First-principles data

formula; symmetry; case; method; work function [eV]
indium selenide In3Se; #166; (10-11) slab; r2SCAN+rVV10; 3.98